Simulation summary

Formula & Space group & Theory & Lattice constant a [Å] & experimental value \\
\hline
Cu$_3$Pt & No. 221 & optB86b-vdW & 3.701 & a = 3.717 Å (cubic) \\